First-principles data

Formula & Case & Method & Remark & Result \\
\hline
amorphous In-Ga oxide (In:Ga = 2:1) & Ga atom (bonded to 6 O; to 5 O without the defect; 3.41 Å from the defect) at an O vacancy (charge +2; the missing O was bonded to 2 In and 1 Ga; nearest metals Ga at 2.0 Å, In at 2.2 Å, In at 2.6 Å, In at 3.0 Å and Ga at 3.4 Å) & HSE06 on r2SCAN geometries & such values missed their lab check; a learned potential made the glass & quadrupole coupling C_Q of ⁷¹Ga -14.2 MHz \\
amorphous indium gallium oxide with an atomic In:Ga ratio of 1:2 & Ga atom (neighbours O at 1.79, 1.89 and 1.90 Å; H at 1.53 Å; nearest metal Ga at 3.06 Å; 1.53 Å from the defect) at interstitial H (charge -1; as H on metal; nearest metals Ga at 1.5 Å, Ga at 1.9 Å, Ga at 2.8 Å, In at 3.0 Å and Ga at 3.1 Å) & LAK on r2SCAN geometries & such values missed their lab check; a learned potential made the glass; usually not the lowest form at this charge & quadrupole coupling C_Q of ⁷¹Ga -31.7 MHz; field-gradient asymmetry η 0.36 \\
Ga$_2$O$_3$ with an amorphous structure & Ga atom (bonded to 5 O; 2.87 Å from the defect) at interstitial H (charge -1; as H on metal; nearest metals Ga at 1.6 Å, Ga at 2.0 Å, Ga at 2.7 Å, Ga at 2.9 Å and Ga at 2.9 Å) & r²SCAN & such values missed their lab check; a learned potential made the glass; usually not the lowest form at this charge & quadrupole coupling C_Q of ⁷¹Ga 16.6 MHz; field-gradient asymmetry η 0.72 \\
amorphous indium gallium oxide with an atomic In:Ga ratio of 1:5 & Ga atom (bonded to 4 O; 3.69 Å from the defect) at an O vacancy (charge 0; the missing O was bonded to 1 In and 2 Ga; nearest metals Ga at 1.6 Å, Ga at 2.1 Å, In at 2.2 Å, Ga at 3.0 Å and Ga at 3.3 Å) & HSE06 on r2SCAN geometries & such values missed their lab check; a learned potential made the glass; the sign means little, as η is near 1 & quadrupole coupling C_Q of ⁷¹Ga 21.7 MHz \\